Simulation summary

formula & symmetry & theory & remark & result & expt. \\
\hline
Cl2F4Rb2Zr & No. 12 & TM & - & average electron effective mass 4.60 mₑ & - \\
CuMg2Pt & No. 123 & TM & - & E_form -0.39 eV/atom & - \\
C2SiZr & No. 31 & BEEF-vdW & - & volume per atom 11.8 A^3/atom & - \\
HfNbTa & No. 107 & PBEsol & - & volumetric mass density 13.27 g/cm³; ⟨dNN⟩ 2.827 Å; a 3.341 Å; unit-cell edge length c 10.14 Å; average distance from the Hf site to its 14 nearest neighbors 3.125 Å & - \\
Ca2AuCu & P4/mmm & optPBE-vdW & - & E_form -0.52 eV/atom & - \\
Li2Tl2STe3 & C2 & MACE-MPA-0 (machine-learned potential) & - & minimum optical phonon frequency ω_min at the Γ point (imaginary modes negative) 34.55 cm^-1 & - \\
HfMo2Zr & No. 123 & HSE06 & - & c44 -17.36 GPa & - \\
AlB2InP4 & No. 25 & r2SCAN & without LO-TO splitting & highest-frequency Γ mode without LO–TO splitting 657 cm^-1 & - \\
As4Ca3Ga2 & No. 15 & r2SCAN & doubtful & static k value 20.4 & - \\
L10 CoFe & - & HISS & - & density of electronic states g(E) within roughly 0.4 eV on either side of the Fermi level 0.138 states/eV per atom; spin polarisation in the vicinity of the Fermi level 73.57 %; max. Γ phonon freq. (computed cell) 308.5 cm^-1; largest local magnetic moment (spin contribution) 3.413 Bohr magnetons & CoFe (Pm-3m): ordered moment 2.9 μB (for Fe, ordered alloy, neutron diffraction and magnetometer) \\
HfTiPd4Al2 & P-6m2 & PBEsol & - & resistivity ρ at 300 K 28.5 μΩ-cm & - \\
S3SeSnZn2 & No. 8 & PBEsol & - & calculated band gap 1.32 eV & - \\